Calculated properties

| Formula | Symmetry | Case | Functional | Remark | Defect formation enthalpy ΔH_f [eV] |
|---|---|---|---|---|---|
| RuZr5Sb3 | P63/mcm | neutral V_Ru defect, 36-atom cell, μ_i = μ_i(pure element) | PET-MAD-S 1.6 (machine-learned potential) | - | 0.39 |
| ordered Cd0.5Zn0.5Se | C2 | neutral Zn_i defect, 36-atom cell, μ_i = μ_i(pure element) | AM05 | doubtful: it includes the strain energy of another functional's geometry | 2.24 |
| GaZn3Ca2Ge4 | P-4m2 | neutral V_Zn defect (5-fold site), 30-atom cell, μ_i = μ_i(pure element) | DFT-PBEsol | - | 0.34 |
| ordered Cd0.4Zn0.6S0.2Se0.8 | C2 | neutral Se_S defect, 40-atom cell, μ_i = μ_i(pure element) | DFT (LDA) | doubtful: it includes the strain energy of another functional's geometry | 0.51 |
| Ga6PAs2Sb3 | Cm | neutral Sb_As defect (site 2 of 2), 36-atom cell, μ_i = μ_i(pure element) | DFT-HSE06 | doubtful: it includes the strain energy of another functional's geometry | 0.59 |
| UFe3B2 | P6/mmm | neutral Fe vacancy, 36-atom cell, from the pure elements | MACE-MPA-0 (machine-learned potential) | - | 2.25 |
| GaTi3 | Pm-3n | neutral Ga_Ti defect, Ga-rich limit, 32-atom supercell | DFT-r2SCAN | - | -0.48 |
| In6P5As | Pm | neutral As-on-P antisite (site 3 of 5), 24-atom cell, from the pure elements | DFT-PBEsol | - | 0.06 |
| Mo5Ag2 | I4/mmm | neutral Mo-on-Ag antisite, 35-atom cell, Ag-rich | DFT-PBEsol | - | -1.02 |
| Zn2Cu9Ge | P4/mmm | neutral B_i defect, 48-atom cell, μ_i = μ_i(pure element) | DFT-r2SCAN | - | 2.27 |
| Ni2PtSi3 | R3m | neutral V_Si defect (site 1 of 3), 24-atom cell, μ_i = μ_i(pure element) | DFT-r2SCAN | - | 2.16 |
| CaSb2F12 | - | neutral F vacancy (site 1 of 6) in a sheet, 30-atom cell, from the pure elements | SOGGA | doubtful: it includes the strain energy of another functional's geometry | 3.66 |
| Ti8C4O3 | C2/m | neutral V_Ti defect (next to 2 C and 3 O), 30-atom cell, μ_i = μ_i(pure element) | DFT-PBEsol | - | 3.10 |
| AlB2PAs2 | Imm2 | neutral P_As defect, 30-atom cell, μ_i = μ_i(pure element) | DFT-HSE06 | doubtful: it includes the strain energy of another functional's geometry | -0.34 |
| AlTi6As2 | P31m | neutral V_As defect, 27-atom cell, μ_i = μ_i(pure element) | optB88-vdW | doubtful: it includes the strain energy of another functional's geometry | 4.01 |
| Rh3FeSc4 | I4/mmm | neutral V_Sc defect, 32-atom cell, μ_i = μ_i(pure element) | DFT-PBEsol | - | 4.33 |
| Co3Rh3Mo2 | P-6m2 | neutral V_Mo defect (site 2 of 2), 24-atom cell, μ_i = μ_i(pure element) | DFT-r2SCAN | - | 2.09 |
| molybdenum triiodide (MoI3) | Pmmn | neutral Mo_i defect, Mo-rich limit, 32-atom supercell | rVV10 | - | 2.02 |
| Zn4AgPd5 | P4/mmm | neutral Zn_Pd defect (13-fold site), 40-atom cell, μ_i = μ_i(pure element) | r2SCAN+SOC | doubtful: it includes the strain energy of another functional's geometry | 0.55 |
| ordered Mg0.25Cd0.75Se0.25Te0.75 | R3m | neutral Cd_i defect, 32-atom cell, μ_i = μ_i(pure element) | DFT-HSE06 | doubtful: it includes the strain energy of another functional's geometry | 2.33 |
| TiTa2NbCo8 | Pmm2 | neutral Co-on-Ta antisite (next to 12 Co, 2 Nb and 2 Ta), 24-atom cell, from the pure elements | DFT-r2SCAN | - | 0.43 |
| PbSnS2 | P-1 | neutral Pb vacancy, 32-atom cell, from the pure elements | DFT-r2SCAN | doubtful: the cells may differ in a second way, such as a distortion that only some of them made, so their differences needn't come from the stated change | 0.82 |
| AgKFr2F6 | Fm-3m | neutral F_i defect, 30-atom cell, μ_i = μ_i(pure element) | PET-MAD-S 1.6 (machine-learned potential) | - | 0.60 |
| Zn2AgSc | F-43m | neutral V_Zn defect (next to 4 Sc and 4 Zn), 32-atom cell, μ_i = μ_i(pure element) | PET-OMAD-S (machine-learned potential) | - | 0.93 |